First-principles data

Zr4TiAg (P4/mmm)
functional: r2SCAN
elastic stiffness constant C11: 140 GPa
elastic stiffness constant C12: 72.0 GPa
elastic stiffness constant C13: 87.1 GPa
elastic stiffness constant C33: 112 GPa
elastic stiffness constant C44: 55.7 GPa
elastic stiffness constant C66: 27.8 GPa

AlFePt2 (#123)
functional: r2SCAN
elastic stiffness constant C11: 396 GPa
elastic stiffness constant C12: 76.1 GPa
elastic stiffness constant C13: 162 GPa
elastic stiffness constant C33: 297 GPa
elastic stiffness constant C44: 96.0 GPa
elastic stiffness constant C66: 64.9 GPa